Calculated properties

## SnAgLa₃S₇ (space group P6₃), (101̄0) surface
r²SCAN+rVV10 results
surface energy: 0.76 J/m²

## chalcopyrite BeSiAs2 (space group I-42d), (110) surface
r²SCAN results
surface energy: 1.00 J/m²

## AlGaO₃ (space group R32), (011̄5) surface
r²SCAN results
surface energy: 1.89 J/m²

## HfGeTe3 (space group Pnma), (001) surface
r²SCAN results
surface energy: 0.04 J/m²

## V2FeGe (space group Ama2), (122) surface
r²SCAN results
surface energy: 2.24 J/m²

## NbMnLaCaO₆ (space group Pc), (1 1 1) surface
r²SCAN results
surface energy: 1.18 J/m²

## V₄₇BiN₂₄ (space group Cm), (1 1 1̄) surface
r²SCAN results
surface energy: 2.24 J/m²

## AlV (space group Cmmm), (1 1 0) surface
r²SCAN results
surface energy: 1.92 J/m²

## MgKSbTe₃ (space group P2₁/m), (1 1 1̄) surface
r²SCAN+rVV10 results
surface energy: 0.35 J/m²

## ordered LiBa₀.₅Sr₀.₅H₃ (space group Fm3̄m), (1 1 0) surface
r²SCAN results
remark: may be polar
surface energy: 1.53 J/m²

## Cd₂Cu₂Ba₂S₅ (space group C2/m), (1 0 1̄) surface
r²SCAN results
surface energy: 0.39 J/m²

## AlC₄N₂H₄Br₃ (space group C2/c), (2 0 1̄) surface
r²SCAN+D4 results
surface energy: 0.18 J/m²

## tetragonal Cr₂B, (1 1 1) surface, no spin
r²SCAN results
surface energy: 3.92 J/m²

## NbBi₂₄Sb₇S₄₈ (space group P1), (1 0 1) surface
r²SCAN+rVV10 results
remark: may be polar
surface energy: 0.34 J/m²

## AuPd₄ (space group I4/m), (1 2 1) surface
r²SCAN results
surface energy: 1.41 J/m²

## Sr₂PbAs₂O₈ (space group R3̄m), (0001) surface
r²SCAN results
surface energy: 0.67 J/m²

## ordered Hf₀.₅Zr₁.₅C (space group R3̄m), (011̄5) surface
r²SCAN results
surface energy: 1.95 J/m²

## Ba3NiRu2O9 (space group P63/mmc), (10-10) surface
r²SCAN results
surface energy: 0.93 J/m²

## CuTi₅Sb₃ (space group P6₃/mcm), (112̄0) surface
r²SCAN+rVV10 results
surface energy: 1.70 J/m²

## Sb₂AsS₂ (space group C2/m), (2 0 1̄) surface
r²SCAN+rVV10 results
surface energy: 0.27 J/m²

## SnHgCu₂Te₄ (space group I4̄), (2 1 1) surface
r²SCAN+rVV10 results
surface energy: 0.48 J/m²

## CuPt₁₇La₂₇ (space group P1), (0 1 1) surface
r²SCAN results
surface energy: 0.83 J/m²

## LiIn (space group Fd-3m), (311) surface
r²SCAN results
surface energy: 0.70 J/m²

## SnRh₆Mo (space group P4/mmm), (0 0 1) surface
r²SCAN results
surface energy: 1.85 J/m²

## InCd₂LiSe₄ (space group Pmn2₁), (0 1 0) surface
r²SCAN results
surface energy: 0.35 J/m²

## WV₄Ti (space group C2/m), (4 0 1̄) surface
r²SCAN results
surface energy: 2.60 J/m²

## AlNb₃ (space group Cmcm), (2 2 1) surface
r²SCAN results
surface energy: 2.26 J/m²

## Ga₃Co₄Ge (space group P4/mmm), (1 0 3) surface
r²SCAN results
surface energy: 1.50 J/m²

## anti-ThCr2Si2-type BiCe₂O₂ (space group I4/mmm), (1 0 1) surface
r²SCAN+rVV10 results
surface energy: 1.00 J/m²

## Sn₂ZrO₆ (space group Pbcn), (3 1 1) surface
r²SCAN results
surface energy: 1.39 J/m²

## SnZnCuAgTe₄ (space group I4̄), (1 2 3) surface
r²SCAN+rVV10 results
remark: may be polar
surface energy: 0.51 J/m²

## bcc La, (1 0 0) surface
r²SCAN results
surface energy: 0.64 J/m²